crystal & space group & method & remark & ΔH$_f$ [eV per atom] \\
\hline
monoclinic AlIn$_3$N$_2$P$_2$ & #8 & PET-OMAD-S (machine-learned potential) & - & -0.17 \\
MnP-type SnPd & - & PBEsol & - & -0.58 \\
trigonal ordered Mo$_{0.5}$W$_{1.5}$Ta & #164 & HSE06 & doubtful: it includes the strain energy of another functional's geometry & -0.12 \\
TiRh2In & P4/mmm & PET-MAD-S 1.6 (machine-learned potential) & doubtful: it relaxed to a cell whose proportions differ from the given one's by over 8% & -0.79 \\
orthorhombic Be$_2$Ca$_3$BaN$_4$ & #38 & PET-OMAD-S (machine-learned potential) & - & -0.89 \\
monoclinic PtBa$_4$P & #10 & MACE-MPA-0 (machine-learned potential) & - & -0.70 \\
VTaGe4 & C2/m & HSE06 & - & -0.17 \\
tetragonal InY$_2$La & #123 & MACE-MPA-0 (machine-learned potential) & - & -0.26 \\